1. bixbyite yttria, N$_\text{O}$–N$_\text{O}$, in its lowest form at each charge: DD-r2SCAN (remark: the supercell may bias an open shell's anisotropy; not checked against measurements) lower bound over defect orientations of the formation energy change per unit tensile biaxial strain in the (001) plane, charge +2, Fermi level at VBM -129 meV/%, largest (most positive) strain derivative of the formation energy among defect orientations, (001) biaxial tension, charge state +2, Fermi level at the valence band maximum 43 meV/%, rate of change of the formation energy with uniaxial-stress tensile strain along [110], q = +2, Fermi energy at the valence band edge, lowest value over orientations -52 meV/%, strain coefficient of the formation energy (tension positive) for uniaxial loading along [110] with free lateral relaxation, most positive over orientations, charge +2, Fermi level at E$_{V}$ 53 meV/%